Calculated properties

| crystal | space group | system | theory | remark | result |
|---|---|---|---|---|---|
| Mo2IrB2 | Pnnm | - | r²SCAN | - | formation energy from the elements -0.43 eV/atom |
| silver thiophosphate | Pmn2_1 | (010) slab | r2SCAN+rVV10 | - | VBM depth below vacuum 5.63 eV |
| inverse spinel magnesium cobaltite | Imma | - | r²SCAN | - | largest atomic magnetic moment 2.68 μ_B; saturation magnetic polarisation Js 0.00 T; E(lowest non-FM order) − E(FM) -39 meV per magnetic atom |
| CaNb2O6 | P-3 | - | r2SCAN+U | - | B0 106 GPa |
| Mg6B2N | P-6m2 | - | r²SCAN | - | electrical resistivity at 300 K 18.1 μΩ·cm |
| K2Cu3S2I | R-3m | - | r2SCAN+rVV10 | - | net spin moment 0.00 μB/atom |
| Li4B3C5 | P-6m2 | - | phonons alone in r2SCAN, at 300 K | - | electron mean free path λ at 300 K (r2SCAN) 39.2 nm |
| Cs3CuSiTe4 | Cm | - | r²SCAN | - | formation energy from the elements -0.81 eV/atom |
| GaTi3N2 | P6_3/mmc | - | r²SCAN | - | elastic shear modulus 127.4 GPa; Young's modulus (Y) 314 GPa |
| Mg4NiO5 | C2/m | temperature: 300 | Boltzmann equation in r2SCAN+U | - | average frequency-normalised phonon broadening at 300 K from r2SCAN+U Boltzmann transport calculations 0.85 %; proportion of κ_lat due to intermode phonon tunnelling at 300 K (Boltzmann transport, r²SCAN+U) 2.44 % |
| Pb4HfS6 | R-3c | - | HSE | - | calculated minimum vertical gap between the valence and conduction bands 1.58 eV |
| TiNb3O6 | R-3 | - | HSE | - | calculated minimum vertical gap between the valence and conduction bands 1.53 eV |
| Cd2Ge2Te3Se | R3m | - | r2SCAN+rVV10 | - | formation energy from the elements -0.29 eV/atom |
| Po3Se4 | P-1 | - | r2SCAN+rVV10 | - | net transport spin polarization along the majority-spin direction 0.00 %; root-mean-square band velocity at EF 2.57 10⁵ m/s; smallest unscreened plasma frequency for any polarisation direction 0.30 eV; ρλ 746.9 10⁻¹⁶ Ω m²; minimum ρλ over the transport axes 452.1 10⁻¹⁶ Ω m²; a-axis plasma energy ħω_p 0.44 eV |
| Li3TaTe4 | P-43m | (100) surface | r2SCAN+rVV10 | may be polar | surface energy 0.39 J/m² |
| Ag2SiO3 | Cmc21 | (110) surface | r²SCAN | - | surface energy 0.61 J/m² |
| K2CuAuS4 | Amm2 | - | HSE | - | calculated band gap 1.43 eV |
| LuPaO4 | R-3m | temperature: 300 | r²SCAN | - | lattice contribution to the c-axis thermal conductivity at 300 K from Boltzmann transport theory at the r2SCAN level 6.89 W/(m K) |
| zircon-type scandium arsenate | I4_1/amd | temperature: 300 | Boltzmann equation in r2SCAN | - | lattice thermal conductivity (κxx + κyy + κzz)/3 at 300 K (r2SCAN, BTE) 10.19 W/(m K); smallest eigenvalue of the κL tensor at 300 K (r2SCAN-BTE) 9.41 W/(m K); κL anisotropy (max/min) at 300 K from the r²SCAN phonon BTE 1.25; mean ratio of phonon line width to phonon frequency at 300 K (DFT-BTE, r2SCAN) 1.60 %; off-diagonal share of the lattice thermal conductivity at 300 K from r2SCAN Boltzmann transport 5.00 % |
| HgCdAs4 | Pc | - | r2SCAN+rVV10 | - | atomic volume 27.0 Å³/atom |
| CaMgSi2As4 | I-4 | - | r²SCAN | - | calculated minimum vertical gap between the valence and conduction bands 1.17 eV |
| MgIn6As4Se4 | F-43m | (110) slab | r2SCAN+rVV10 | - | surface energy 0.76 J/m² |
| TiB4 | Immm | - | r²SCAN | - | net spin moment 0.00 μB/atom |
| Y2AlTe2I5 | C2/m | - | r2SCAN0 | - | atomic volume 42.2 Å³/atom |